When Y₄In₃BN₈ (P3m1, No. 156) (under 10 GPa) is calculated with HLE17, the effective mass of electrons is 0.16 m_0.

We ran r²SCANh on BiAgCa (P6₃mc, No. 186) (under 4 GPa) and found that its cell volume per atom is 24.7 Å³/atom.